r²SCAN run on Y8CO4N3 [#166] finished: shear modulus = 110 GPa, E = 269 GPa, Poisson ratio = 0.22, calculated density = 5.96 g cm⁻³, bulk modulus = 158 GPa, elastic anisotropy (universal index) = 0.03
r²SCAN run on Ca3Pt3Tl2Pb [#38] finished: formation energy = -0.76 eV atom⁻¹
r²SCAN run on Cr2CoPt9 [#123] finished: calculated bandgap = 0.00 eV
r²SCAN run on ZrCuIn [P63mc] finished: ρλ figure of merit along the worst transport axis = 54.5 ×10⁻¹⁶ Ω m²
r²SCAN run on Ca4Ir [I41/amd] finished: average Bader charge of Ir = -3.51 e
r²SCAN run on Sc2Mg3 [#166] finished: Mg–Mg nearest-neighbor distance = 3.21 angstrom, shortest Sc–Mg distance = 3.21 angstrom
r²SCAN run on Y6Ag5Sb [#71] finished: average Bader charge of Y = 1.59 e, average Bader charge of Ag = -1.55 e, average Bader charge of Sb = -1.81 e
r²SCAN+U shifted to the HSE06 gap run on FeSb3(PO4)4 [#6] finished: n(0) = 1.92, ε_∞ = 3.68, index of refraction at 589 nm = 2.00, birefringence in the long-wavelength limit = 0.130, birefringence at 589 nm = 0.122, direct absorption edge (α = 1 μm⁻¹) = 2.21 eV